1. orthorhombic Pd3Ni2Ti in Cmmm: r²SCAN number of electrons in occupied 3d states per Ti atom 2.7, centre of gravity of the occupied Ti 3d states with respect to the Fermi energy -2.78 eV, number of electrons in occupied 3d states per Ni atom 8.8, centre of gravity of the occupied Ni 3d states with respect to the Fermi energy -1.62 eV, number of electrons in occupied 4d states per Pd atom 9.3, centre of gravity of the occupied Pd 4d states with respect to the Fermi energy -3.60 eV
2. monoclinic GaAu8Ag2 in C2/m: r²SCAN number of electrons in occupied 4p states per Ga atom 2.4, centre of gravity of the occupied Ga 4p states with respect to the Fermi energy -4.45 eV
3. CdSnAsP in I212121: r2SCAN+rVV10 number of electrons in occupied 4d states per Cd atom 10, centroid of the occupied Cd 4d PDOS (E_VBM = 0) -8.46 eV, number of electrons in occupied 5s states per Sn atom 1.3, centroid of the occupied Sn 5s PDOS (E_VBM = 0) -8.24 eV, number of electrons in occupied 5p states per Sn atom 2.2, number of electrons in occupied 4s states per As atom 1.7
4. tetragonal Ga2VNb in P4/mmm: r²SCAN number of electrons in occupied 4d states per Nb atom 4.5, centre of gravity of the occupied Nb 4d states with respect to the Fermi energy -2.66 eV, number of electrons in occupied 3d states per V atom 3.9, centre of gravity of the occupied V 3d states with respect to the Fermi energy -1.89 eV, number of electrons in occupied 4s states per Ga atom 1.0, centre of gravity of the occupied Ga 4s states with respect to the Fermi energy -7.63 eV
5. monoclinic NbTlCsBr6 in C2/c: r2SCAN+rVV10 number of electrons in occupied 5p states per Cs atom 6.0, centroid of the occupied Cs 5p PDOS (E_VBM = 0) -8.56 eV, number of electrons in occupied 6s states per Tl atom 1.9, centroid of the occupied Tl 6s PDOS (E_VBM = 0) -4.90 eV, number of electrons in occupied 6p states per Tl atom 0.8, number of electrons in occupied 4d states per Nb atom 3.6
6. monoclinic Ir5Rh2La12 in C2/m: r²SCAN number of electrons in occupied 5d states per La atom 2.1, centre of gravity of the occupied La 5d states with respect to the Fermi energy -2.11 eV, number of electrons in occupied 4f states per La atom 0.2, centre of gravity of the occupied La 4f states with respect to the Fermi energy -2.17 eV, number of electrons in occupied 4d states per Rh atom 8.3, centre of gravity of the occupied Rh 4d states with respect to the Fermi energy -2.64 eV
7. trigonal MnPbLiCl6 in P-31c: r2SCAN+U number of electrons in occupied 6s states per Pb atom 1.9, centre of gravity of the occupied Pb 6s states with respect to the Fermi energy -6.35 eV, number of electrons in occupied 6p states per Pb atom 1.2, number of electrons in occupied 3d states per Mn atom 5.1, centre of gravity of the occupied Mn 3d states with respect to the Fermi energy -3.68 eV, number of electrons in occupied 3p states per Cl atom 5.5
8. monoclinic PaCuNaSe4 in P2_1/m: r²SCAN number of electrons in occupied 3d states per Cu atom 9.6, centre of gravity of the occupied Cu 3d states with respect to the Fermi energy -2.82 eV, number of electrons in occupied 6d states per Pa atom 2.8, number of electrons in occupied 5f states per Pa atom 1.7, centre of gravity of the occupied Pa 5f states with respect to the Fermi energy -1.85 eV, number of electrons in occupied 4p states per Se atom 4.5
9. monoclinic Nb2ScO6 in P2_1/c: r²SCAN number of electrons in occupied 3d states per Sc atom 1.1, centre of gravity of the occupied Sc 3d states with respect to the Fermi energy -6.14 eV, number of electrons in occupied 4d states per Nb atom 2.6, centre of gravity of the occupied Nb 4d states with respect to the Fermi energy -6.33 eV, number of electrons in occupied 2p states per O atom 4.9, centre of gravity of the occupied O 2p states with respect to the Fermi energy -5.76 eV
10. tetragonal InZnAgTi in P4mm: r²SCAN number of electrons in occupied 5s states per In atom 1.1, centre of gravity of the occupied In 5s states with respect to the Fermi energy -6.36 eV, number of electrons in occupied 5p states per In atom 2.5, centre of gravity of the occupied In 5p states with respect to the Fermi energy -3.52 eV
11. monoclinic Co2Zr3Hf2 in C2/m: r²SCAN number of electrons in occupied 5d states per Hf atom 3.0, centre of gravity of the occupied Hf 5d states with respect to the Fermi energy -1.69 eV, number of electrons in occupied 4d states per Zr atom 3.1, centre of gravity of the occupied Zr 4d states with respect to the Fermi energy -1.86 eV, number of electrons in occupied 3d states per Co atom 7.8, centre of gravity of the occupied Co 3d states with respect to the Fermi energy -2.26 eV
12. monoclinic Pd6Ni2V in C2/m: r²SCAN number of electrons in occupied 3d states per V atom 3.7, centre of gravity of the occupied V 3d states with respect to the Fermi energy -2.32 eV, number of electrons in occupied 3d states per Ni atom 8.8, centre of gravity of the occupied Ni 3d states with respect to the Fermi energy -1.80 eV, number of electrons in occupied 4d states per Pd atom 9.3, centre of gravity of the occupied Pd 4d states with respect to the Fermi energy -3.12 eV
13. monoclinic Ca2GeSi2 in C2/m: r²SCAN number of electrons in occupied 4s states per Ge atom 1.5, centre of gravity of the occupied Ge 4s states with respect to the Fermi energy -9.10 eV, number of electrons in occupied 4p states per Ge atom 3.3, centre of gravity of the occupied Ge 4p states with respect to the Fermi energy -3.42 eV, number of electrons in occupied 3p states per Si atom 3.4, centre of gravity of the occupied Si 3p states with respect to the Fermi energy -2.93 eV
14. K3HoV2O8 in P-3m1: r²SCAN number of electrons in occupied 3p states per K atom 6.0, centroid of the occupied K 3p PDOS (E_VBM = 0) -11.40 eV, number of electrons in occupied 5d states per Ho atom 1.2, centroid of the occupied Ho 5d PDOS (E_VBM = 0) -2.55 eV, number of electrons in occupied 3d states per V atom 3.0, centroid of the occupied V 3d PDOS (E_VBM = 0) -2.76 eV
15. Fe6NiPt in Cmmm: r²SCAN number of electrons in occupied 3d states per Fe atom 6.7, centre of gravity of the occupied Fe 3d states with respect to the Fermi energy -2.95 eV, number of electrons in occupied 3d states per Ni atom 8.8, centre of gravity of the occupied Ni 3d states with respect to the Fermi energy -2.84 eV, number of electrons in occupied 5d states per Pt atom 9.0, centre of gravity of the occupied Pt 5d states with respect to the Fermi energy -4.58 eV
16. triclinic C24H32N10O10Zn in P-1: r2SCAN+rVV10 number of electrons in occupied 3d states per Zn atom 10, centroid of the occupied Zn 3d PDOS (E_VBM = 0) -4.72 eV, number of electrons in occupied 2p states per C atom 2.6, centroid of the occupied C 2p PDOS (E_VBM = 0) -5.51 eV, number of electrons in occupied 2p states per O atom 4.9, centroid of the occupied O 2p PDOS (E_VBM = 0) -4.06 eV